HSE06 predicts that Al2AsSb (space group P-4m2) (-1.2% biaxial strain in the (001) plane) has a theoretical bandgap energy of 1.36 eV.
Experimentally, Ni3Ga (Cu3Au type, Pm-3m) has a band gap of 0 eV (a metal, no gap). PBEsol predicts that Ni3Ga (space group I4/mmm, no. 139) has a theoretical bandgap energy of 0.00 eV.
N12-SX predicts that In2TaNbO8 (space group P2, no. 3) (biaxial ε∥ = +0.75%, (010) plane) has a theoretical bandgap energy of 5.08 eV.
GW (G₀W₀@PBEsol) gives Ca3Ga2O6 (space group I4/mmm, no. 139) a theoretical bandgap energy of 3.31 eV.
Experiment gives CdO (Fm-3m) an optical gap of 2.3 eV. r2SCAN+D4 gives wurtzite CdO a theoretical bandgap energy of 0.19 eV.
HSE06 predicts that CaHgCl2 (space group R-3m, no. 166) (shear strain of +3.38% between the [0001] and [11-20] directions) has a theoretical bandgap energy of 3.60 eV.
GAM predicts that BiSbSSe2 (space group Cm) has a theoretical bandgap energy of 0.55 eV.
r2SCAN0 predicts that KNaO (space group P4/nmm, no. 129) has a theoretical bandgap energy of 4.93 eV.
r2SCAN gives GaAl2B2P5 (space group R3m, no. 160) (constrained to the GaAl2B2As5 lattice) a theoretical bandgap energy of 1.00 eV.
HISS predicts that Ba2Zn2GePb (space group Amm2, no. 38) has a theoretical bandgap energy of 0.00 eV.
In the lab, BeTe (zinc blende, F-43m) shows a band gap of 2.8 eV (300 K, indirect, optical reflection). HSE06 gives wurtzite BeTe a theoretical bandgap energy of 2.93 eV.
HSE06 predicts that ScPt2Pb (space group Fm-3m) has a theoretical bandgap energy of 0.00 eV.
HSE06 gives Pb5Se3Te2 (space group Immm) a theoretical bandgap energy of 0.80 eV.
M06 gives Na2GeMoN4 (space group I-4, no. 82) (uniaxial ε_[001] = +1.6%, ε⊥ = 0) a theoretical bandgap energy of 3.71 eV.
DD-RSH-CAM predicts that Na2PbI4 (space group Cmmm, no. 65) has a theoretical bandgap energy of 4.42 eV.
r2SCAN-L gives AlVO4 (space group F-43m, no. 216) (biaxially strained by +2% in the (001) plane, cell otherwise fixed) a theoretical bandgap energy of 3.21 eV.
r2SCAN50 gives GaBP2 (space group R3m) (+1% biaxial strain in the (0001) plane) a theoretical bandgap energy of 3.43 eV.
As measured, HgTe (zincblende, F-43m) has a band gap of 0.0 eV (298 K, zero-gap, direct). CAM-B3LYP predicts that wurtzite HgTe (space group P63mc, no. 186) has a theoretical bandgap energy of 2.08 eV.
In the lab, unstrained Cu2ZnSiTe4 (tetragonal, I-42m) shows a band gap of 1.47 eV. HSE06 gives stannite Cu2ZnSiTe4 (biaxial ε∥ = -2.4%, (100) plane) a theoretical bandgap energy of 1.04 eV.
HSE06 predicts that Zn7S3Te4 (space group Imm2, no. 44) has a theoretical bandgap energy of 1.55 eV.
HSE06 predicts that LaAlPAs (space group P-4m2, no. 115) has a theoretical bandgap energy of 0.42 eV.
r2SCAN0 predicts that HgZn4S5 (space group I-4, no. 82) (biaxial ε∥ = +1.6%, (001) plane) has a theoretical bandgap energy of 3.40 eV.
sX-LDA gives Al3N2As (space group P63mc, no. 186) a theoretical bandgap energy of 0.00 eV.
LDA predicts that LaPtBi (space group F-43m) (on the lattice of ScPtBi) has a theoretical bandgap energy of 0.73 eV.